Calculated properties

Q: What does HSE06 give for Al₅Ru₃ (space group No. 99)?
A: The near-Fermi-level density of states (DOS, window half-width ≈ 0.2 eV) is 0.479 states/eV per atom.

Q: What does HSE06 give for AlIn₂Mg (space group No. 119) (biaxial ε_∥ = -3%, (001) plane)?
A: The near-Fermi-level density of states (DOS, window half-width ≈ 0.2 eV) is 0.350 states/eV per atom, the average electron speed at the Fermi level is 13.90 10⁵ m/s and the mean in-plane stress σ_∥ (positive = tensile) is -2.869 GPa.

Q: What does r2SCAN give for CdCo₃O₄ (space group No. 166) (remark: not the ground state; doubtful: the run may have ended in a false, metastable or unconverged electronic or spin state)?
A: The near-Fermi-level density of states (DOS, window half-width ≈ 0.2 eV) is 0.909 states/eV per atom and the spin polarization around the Fermi energy is -99.91 %.

Task: estimate the OFR2 result for C₂GeSi (space group No. 156).
Answer: near-Fermi-level density of states (DOS, window half-width ≈ 0.2 eV) 0.196 states/eV per atom

Q: What does rVV10 give for S₂Te₂WZr (space group No. 156)?
A: The near-Fermi-level density of states (DOS, window half-width ≈ 0.2 eV) is 0.443 states/eV per atom, the Voigt–Reuss–Hill shear modulus is 9.60 GPa, the Young's modulus (Voigt–Reuss–Hill average) is 26.63 GPa, the C11 is 71.67 GPa, the C12 is 55.93 GPa and the C13 is 19.84 GPa.

Task: estimate the HSE03 result for CoNb₂Ru₃ (space group No. 166) (same cell size and shape as Nb₂Fe₃Co).
Answer: near-Fermi-level density of states (DOS, window half-width ≈ 0.2 eV) 0.962 states/eV per atom

Task: estimate the PBEsol result for RuCuAl2 (space group Cm) (on the lattice of NiCuAl2).
Answer: near-Fermi-level density of states (DOS, window half-width ≈ 0.2 eV) 0.383 states/eV per atom, average electron speed at the Fermi level 4.299 10⁵ m/s, free-carrier plasma energy averaged over all directions 4.358 eV and mean ρ_0 × λ over crystal directions 14.77 10⁻¹⁶ Ω m²

Task: estimate the optB86b-vdW result for Se₄Sn₂TaTe₂ (space group No. 12) (biaxial ε_∥ = -0.5%, (001) plane).
Answer: near-Fermi-level density of states (DOS, window half-width ≈ 0.2 eV) 0.505 states/eV per atom

Task: estimate the r2SCAN+D3(BJ) result for Ba₂O₆RuSr (space group No. 87) (remark: not the ground state).
Answer: near-Fermi-level density of states (DOS, window half-width ≈ 0.2 eV) 0.475 states/eV per atom, spin polarization around the Fermi energy 100 % and maximum spin magnetic moment on a single atom 1.206 μB

Q: What does PBEsol give for Al₃SiSr (space group No. 107) (remark: doubtful)?
A: The near-Fermi-level density of states (DOS, window half-width ≈ 0.2 eV) is 0.368 states/eV per atom.

Task: estimate the PBEsol+D3(BJ) result for KSr2Ca3 (space group P4/mmm).
Answer: near-Fermi-level density of states (DOS, window half-width ≈ 0.2 eV) 1.071 states/eV per atom

Task: estimate the PBEsol result for AgBaZn₆ (space group No. 123) (remark: doubtful).
Answer: near-Fermi-level density of states (DOS, window half-width ≈ 0.2 eV) 0.478 states/eV per atom

Task: estimate the r2SCAN-L result for BaCdPt₄ (space group No. 216) (biaxial ε_∥ = +2%, (001) plane).
Answer: near-Fermi-level density of states (DOS, window half-width ≈ 0.2 eV) 0.747 states/eV per atom, strain energy per atom 6.971 meV atom⁻¹ and mean in-plane stress σ_∥ (positive = tensile) 2.711 GPa

Task: estimate the optB86b-vdW result for Ni₂Re (space group No. 63).
Answer: near-Fermi-level density of states (DOS, window half-width ≈ 0.2 eV) 0.770 states/eV per atom

Task: estimate the PBEsol result for Sc2HfN3 (space group Immm).
Answer: near-Fermi-level density of states (DOS, window half-width ≈ 0.2 eV) 0.176 states/eV per atom, Voigt–Reuss–Hill shear modulus 182.9 GPa, Young's modulus (Voigt–Reuss–Hill average) 436.5 GPa, Poisson's ratio (Hill) 0.193, isotropic aggregate V_P 7.913 km/s and polycrystalline transverse sound velocity 4.880 km/s

Q: What does PBEsol give for Al₂MnSi (space group No. 194)?
A: The near-Fermi-level density of states (DOS, window half-width ≈ 0.2 eV) is 0.435 states/eV per atom, the Voigt–Reuss–Hill shear modulus is 88.91 GPa, the Young's modulus (Voigt–Reuss–Hill average) is 222.5 GPa, the C11 is 299.9 GPa, the C12 is 139.4 GPa and the C13 is 57.57 GPa.

Q: What does PBEsol give for GaPt₂Y₃ (space group No. 123)?
A: The near-Fermi-level density of states (DOS, window half-width ≈ 0.2 eV) is 0.623 states/eV per atom, the Voigt–Reuss–Hill shear modulus is 37.70 GPa, the Young's modulus (Voigt–Reuss–Hill average) is 100.0 GPa, the C11 is 141.6 GPa, the C12 is 76.53 GPa and the C13 is 76.18 GPa.

Q: What does r2SCAN+D3(BJ)-ATM give for S₄WZr (space group No. 8)?
A: The near-Fermi-level density of states (DOS, window half-width ≈ 0.2 eV) is 0.441 states/eV per atom.

Q: What does r2SCAN give for HfZnZr₄ (space group No. 123)?
A: The near-Fermi-level density of states (DOS, window half-width ≈ 0.2 eV) is 1.219 states/eV per atom, the free-carrier plasma energy averaged over all directions is 4.305 eV, the in-plane Drude plasma frequency is 4.822 eV, the unscreened plasma frequency along c is 3.019 eV, the mean ρ_0 × λ over crystal directions is 9.693 10⁻¹⁶ Ω m² and the resistivity–mean free path product in the basal plane is 7.736 10⁻¹⁶ Ω m².

Task: estimate the r2SCAN+rVV10 result for Co₂NbRu (space group No. 123) (+1.5% [001]/[110] shear strain).
Answer: near-Fermi-level density of states (DOS, window half-width ≈ 0.2 eV) 0.930 states/eV per atom, average electron speed at the Fermi level 3.480 10⁵ m/s, strain energy per atom 1.556 meV atom⁻¹ and stress in shear 2.635 GPa

Task: estimate the PBEsol result for tungsten diarsenide (space group No. 12) (biaxial ε_∥ = -1%, (001) plane).
Answer: near-Fermi-level density of states (DOS, window half-width ≈ 0.2 eV) 0.370 states/eV per atom, strain energy per atom 3.349 meV atom⁻¹ and mean in-plane stress σ_∥ (positive = tensile) -3.262 GPa

Q: What does LDA give for Al₂Ga₃Ru (space group No. 166)?
A: The near-Fermi-level density of states (DOS, window half-width ≈ 0.2 eV) is 0.485 states/eV per atom.

Task: estimate the LAK result for AgIn₂ (space group No. 123).
Answer: near-Fermi-level density of states (DOS, window half-width ≈ 0.2 eV) 0.380 states/eV per atom

Q: What does LDA give for CGeMoSn (space group No. 115)?
A: The near-Fermi-level density of states (DOS, window half-width ≈ 0.2 eV) is 0.462 states/eV per atom.